La3Pt8Au [R3m]
functional: DFT (r2SCAN)
cell volume per atom: 19.4 Å^3/atom

tetragonal AlIrRh6 [P4/mmm]
functional: DFT (r2SCAN)
cell volume per atom: 13.8 Å^3/atom

SrGaUO5 [C2/c]
functional: r2SCAN+U
cell volume per atom: 15.4 Å^3/atom

trigonal Hf2MnBa3O9 [P-3m1]
functional: r2SCAN+U
cell volume per atom: 13.6 Å^3/atom